Computed values

Compound  Space group  Case  Theory  Remark  Result
potassium dichloroiodate  P63/mmc  (11-20)-oriented surface, 7.5 Å thin film  DFT (r2SCAN)  -  CBM depth below vacuum 3.56 eV
As1 Ga2 In2 Sb3  P3m1  Te_As defect, 1 out of 4  DFT (LDA)  doubtful  net μ_spin per cell 0.192 μB; highest spin magnetic moment among all atomic sites 0.048 μB